InNb₂Ru₃ (P4/mmm) was studied in DFT-r2SCAN, where its energy of formation equals -0.30 eV/atom.

The In_Al defect (next to 2 As and 2 P) in Al₂As₃Ga₂P (Amm2) (1 out of 8) was studied in SevenNet-l3i5 (machine-learned potential), where its substitution energy equals 0.64 eV.